Computed values

Crystal; System; Method; Remark; Core-level Hf 4f7/2 binding-energy shift (relative to the substrate's own line) [eV]
hydroxylated m-HfO2(-111) with 2.3 terminal OH, 2.3 bridging OH and 2.3 H2O per nm²; "surface Hf atom (bonded to 6 O, and to N of the adsorbate; 1.9 Å below the adsorbate-free surface's top heavy atom) beside intact adsorbed Hf(NEtMe)4, coverage 0.76 × 10¹⁴ cm⁻²"; HSE06 ΔSCF on r²SCAN+rVV10 geometries; "its lab check passed, but had no case like this; at best metastable, as a reacted form is lower; a bond of the surface opens; less sure for a transition metal in a compound"; 0.15